Formula  Space group  Case  Functional  Remark  Electron affinity [eV]  lab value
Sc$_{5}$InN$_{6}$  C2/m  (100)-oriented surface, t$_{film}$ = 14.3 Å  optB88-vdW  -  3.46  -
HPbOBr  Pnma  (100)-oriented surface, t$_{film}$ = 3.6 Å  HSE06  -  2.96  -
ordered Sc$_{0.5}$Al$_{0.5}$N  P4/mmm  (110)-oriented surface, t$_{film}$ = 6.5 Å  PBEsol  -  2.49  -
monoclinic GeAs  C2/m  ultrathin sheet, 1L  r²SCAN+D3(BJ)  -  3.68  -
GaB$_{2}$As$_{3}$  Imm2  (100)-oriented surface, t$_{film}$ = 7.2 Å  PBE0@PBE  -  3.90  -
ordered AlSe$_{0.5}$S$_{0.5}$  -  ultrathin sheet  PBE  doubtful  4.00  -
beta-GaS  -  ultrathin sheet, 4-layer  r²SCAN  -  3.86  -
Cu$_{2}$NI  C2  (100)-oriented surface, t$_{film}$ = 4.7 Å  RPBE  -  5.10  -
orthorhombic Ta$_{3}$N$_{5}$  -  (001)-oriented surface, t$_{film}$ = 5.1 Å  optB88-vdW  -  4.53  -
Ba3Zn2As4  C2/m  (010) surface, 9.0 Å film  HSE06  -  2.69  -
HfSi$_{4}$C$_{5}$  I$\bar{4}$  (100)-oriented surface, t$_{film}$ = 14.1 Å  r²SCAN  -  5.07  -
ordered Sr$_{0.5}$Ba$_{0.5}$H$_{2}$  P4/mmm  (101)-oriented surface, t$_{film}$ = 3.5 Å  PBEsol  -  1.98  -
Zn$_{2}$NCl  R3m  ultrathin sheet, 1L  optB88-vdW  doubtful  3.86  -
ordered Cs$_{0.5}$Rb$_{0.5}$AuSe  -  (010)-oriented film, film thickness ~11 Å, plane indexed on the ordered lattice, Na replacing the outermost Rb atoms  HSE06@PBE  -  2.60  -
2H-WTe$_{2}$  -  ultrathin sheet, 3-layer  rSCAN  -  3.76  -
diamond cubic Si  -  (111)-oriented surface, 9.5 Å film with H-terminated surfaces  HSE06  -  3.41  -
SiO$_{2}$  I4$_{1}$/amd  (100)-oriented surface, t$_{film}$ = 7.0 Å  r²SCAN  -  2.21  SiO2 (amorphous): electron affinity = 0.9 eV (298 K)
SnSiO4  P-421m  (100) surface, 9.1 Å film  RPBE  -  5.38  -
TiTaO$_{4}$  I4$_{1}$md  (110)-oriented surface, t$_{film}$ = 9.5 Å  PBE  -  4.28  -
ordered Al$_{0.5}$Ga$_{0.5}$As  Cm  (010)-oriented surface, t$_{film}$ = 7.9 Å  HSE06@PBE  -  3.51  -
Sn3GeO4  I4mm  sheet, 2 layers  LDA  -  3.58  -
GaN  -  (10-10) film, about 8 Å thick, with B for the outermost Ga  PBE0@PBE  -  3.12  -
Al4As3Sb  R3m  (11-20) surface, 4.1 Å film  PBE  -  3.69  -
AsN  Cmc2$_{1}$  ultrathin sheet, 3-layer  RPBE  -  3.31  -
GeCrTe$_{3}$  R$\bar{3}$  ultrathin sheet, 1L  LDA  -  4.89  -
Hf$_{2}$ZrS$_{6}$  -  ultrathin sheet  HSE06@PBE  -  4.77  -
Lu2S3  R-3c  (0001) surface, 6.0 Å film  PBEsol  -  3.07  -
ordered RbCl$_{0.5}$I$_{0.5}$  P4/mmm  (110)-oriented surface, t$_{film}$ = 14.6 Å  revPBE+D3(BJ)  -  0.77  -
3C-GaP  -  (110)-oriented surface, t$_{film}$ = 5.8 Å  PBE+D3  -  4.78  electron affinity = 3.45 eV (single crystal, (110) face, cleaved surface, approximate preliminary value, photoemission)
BN  F-43m  (110) surface, 5.1 Å film  PBE0@PBE  -  3.02  BN (cubic, F-43m): electron affinity = -0.3 eV
SnBiSbTe$_{4}$  R3m  ultrathin sheet, 2-layer  rVV10  doubtful  4.64  -
ordered In$_{0.5}$Ga$_{0.5}$P$_{0.5}$As$_{0.5}$  R3m  (11$\bar{2}$0)-oriented surface, t$_{film}$ = 6.2 Å  r²SCAN  -  4.64  -